1. Ga₂LaRh₃ in #191, Hg(Ga) defect, dopant: Hg, 5.56%: WC (remark: doubtful) density of electronic states g(E) within roughly 0.4 eV on either side of the Fermi level 0.497 states/eV per atom